Calculated properties

Task: estimate the PBE+D3(BJ) result for TiZrBr3Cl3 (space group #157) (-0.5% equibiaxial strain in (0001)).
Answer: magnetization M 0.0 μB per atom